Simulation summary

Compound; Theory; Remark; Thermochemical reaction threshold ΔE(0 K) [eV]
dissociative attachment process e + NiHF → H + NiF⁻ in the gas phase; ωB97M-V//ωB97X-D3(BJ); "not checked against measurements; a ground state's spin is unsure; an electronic state is unsure"; 1.33
ion-pair production in the gas phase (e + Si(OH)4 → Si(OH)3⁺ + OH⁻ + e); PBE0-D3(BJ)//ωB97X-D3(BJ); not checked against measurements; 10.86
electron-impact ion-pair formation from gas-phase Ga(AsH3) giving AsH3⁺ + Ga⁻; ωB97M-V//ωB97X-D3(BJ); "not checked against measurements; an atom's spin-orbit lowering may be too small"; 9.62
gas-phase dissociative ionization e⁻ + InH(OMe) → In(OMe)⁺ + H + 2 e⁻; ωB97M-V//ωB97X-D3(BJ); not checked against measurements; 9.14
gas-phase dissociative ionization e⁻ + Ru(allyl)(CO)2 → Ru(allyl)(CO) + CO⁺ + 2 e⁻; PBE0-D3(BJ)//ωB97X-D3(BJ); not checked against measurements; 16.15
gas-phase dissociative ionization e⁻ + SiF4(PMe3) → SiF4⁺ + PMe3 + 2 e⁻; ωB97M-V//ωB97X-D3(BJ); not checked against measurements; 15.31
gas-phase reaction of Si(CF3) with a free electron to produce Si and the CF3⁻ anion; ωB97M-V//ωB97X-D3(BJ); not checked against measurements; 1.10
the gas-phase ion-pair formation e⁻ + SbO2F → SbOF⁺ + O⁻ + e⁻; CCSD(T)//ωB97X-D3(BJ); not checked against measurements; 11.28